cubic Cs$_2$KSmCl$_6$ (Fm-3m) by r2SCAN+rVV10 -> average partial charge on cesium by Bader partitioning 0.90 e, average partial charge on potassium by Bader partitioning 0.84 e, average partial charge on samarium by Bader partitioning 2.12 e, average partial charge on chlorine by Bader partitioning -0.79 e
YP3O9 (C2221) by r²SCAN -> average partial charge on yttrium by Bader partitioning 2.42 e, average partial charge on phosphorus by Bader partitioning 3.90 e, average partial charge on oxygen by Bader partitioning -1.57 e